cubic BP, Mo incorporated on the B sublattice by DD-RSH-CAM => zero phonon line (electron capture at charge +1) 1.15 eV, relaxation energy (electron capture at charge +1) 0.12 eV, mean phonon energy (electron capture at charge +1) 66 meV, lower bound on the Huang Rhys factor (electron capture at charge +1) 1.8, classical barrier to nonradiative capture (electron capture at charge +1) 2.16 eV, emission peak if radiative (electron capture at charge +1) 1.03 eV
CuAu-ordered GaAlAs2 (P-4m2), Ta on Al's site, an ordered alloy by DD-RSH-CAM => zero phonon line (electron capture at charge +1) 1.20 eV, relaxation energy (electron capture at charge +1) 0.11 eV, emission peak if radiative (electron capture at charge +1) 1.10 eV, emission width at 300 K (electron capture at charge +1) 0.17 eV
α-Ga₂O₃ (No. 167), As interstitial by r2SCAN with HSE06 band edges (remark: a lower state may be missing; the guest may have taken a host atom's site; an unsure finite-size correction) => zero phonon line (hole capture at charge +4) 2.58 eV, relaxation energy (hole capture at charge +4) 1.86 eV
hexagonal La2O3 (P-3m1), interstitial Ag by r2SCAN with HSE06 band edges (remark: a lower state may be missing) => zero phonon line (hole capture at charge -1) 3.63 eV, relaxation energy (hole capture at charge -1) 0.95 eV, mean phonon energy (hole capture at charge -1) 46 meV, classical barrier to nonradiative capture (hole capture at charge -1) 1.90 eV, emission width at 300 K (hole capture at charge -1) 0.58 eV